compound, space group, system, theory, remark, result
YIrAl₄Ge₂, R3̄m, 193Ir Mössbauer spectrum, r2SCAN meta-GGA, -, Ir quadrupole splitting -3.94 mm/s; Vzz(Ir) -25.6 ×10²¹ V/m²; EFG asymmetry (Ir) 0.00
Rb₂TcS₃, C2/m, -, r2SCAN+rVV10 shifted to the HSE06 gap, -, static index of refraction (electronic only) 2.55; ε_inf 6.62; n at 589 nm 2.40; long-wavelength Δn 0.831; birefringence at 589 nm 0.708; direct absorption onset at α = 1 μm⁻¹ 1.01 eV
A15 V₃Ga, -, -, PBE0, -, enthalpy of formation -0.49 eV atom⁻¹
tetragonal zircon BiVO₄, -, vanadium-on-Bi antisite defect, r2SCAN with HSE06 band edges, -, 0–0 transition energy for hole capture starting from charge state 0 1.95 eV
AuCrSe₂, R3̄m, -, r2SCAN meta-GGA, -, Vzz(Au) -41.6 ×10²¹ V/m²; EFG asymmetry (Au) 0.00; magnitude of e²qQ/h at the Au site 550 MHz; highest Au NQR frequency 275 MHz
Bi-Ti-Si-O glass (cation ratio Bi:Ti:Si = 53:30:17), -, -, r2SCAN meta-GGA, a learned potential made the glass, ε(0) 24.154
Pt₂Ga₃, P3̄m1, -, r2SCAN meta-GGA, -, lowest bulk plasmon energy 14.43 eV; spectral width of the hyperbolic regime 0.00 eV
rhombohedral Bi₂Te₃(0001)/rhombohedral ZnTiO₃(0001) heterointerface, -, -, r2SCAN+rVV10 with HSE06 band edges, -, barrier height for holes going from Bi₂Te₃ to ZnTiO₃ 1.47 eV; barrier height for electrons going from ZnTiO₃ to Bi₂Te₃ -3.18 eV
In4As3P, P-43m, P vacancy, HSE06 hybrid DFT, -, (3+/+) defect level above the top of the valence band 0.17 eV; (3+/+) defect level below the bottom of the conduction band 0.49 eV; (+/0) defect level above the top of the valence band 0.65 eV; (+/0) defect level below the bottom of the conduction band 0.00 eV
YScGe2O7, C2, -, r2SCAN meta-GGA, -, one-dimensional r.m.s. amplitude of vibration of yttrium atoms at 0 K 0.038 Å; one-dimensional r.m.s. amplitude of vibration of scandium atoms at 0 K 0.041 Å; one-dimensional r.m.s. amplitude of vibration of germanium atoms at 0 K 0.035 Å; one-dimensional r.m.s. amplitude of vibration of oxygen atoms at 0 K 0.059 Å
ScCr₂Al₄, I4/mmm, -, r2SCAN with spin–orbit coupling, -, Cr orbital moment for magnetization along the c axis -0.006 Bohr magnetons; orbital moment μL of Cr for spins parallel to the a axis -0.009 Bohr magnetons
Ge7Si9, Pm, -, r2SCAN with spin–orbit coupling, "The undoped crystal's own electrons and holes change the coefficient by 10 μV/K or more up to 10¹⁸ per cm³ at 600 K and up to 10¹⁹ at 900 K, and the second set's often at heavier doping and lower temperature too. Those values hang on the gap, and on giving electrons and holes the same relaxation time. r2SCAN usually makes a gap too narrow. HSE06 gives these bands a gap of 0.95 eV", "S (undoped, 300 K) -14 μV K⁻¹; S (undoped, 600 K) -9 μV K⁻¹; S (undoped, 900 K) 2 μV K⁻¹"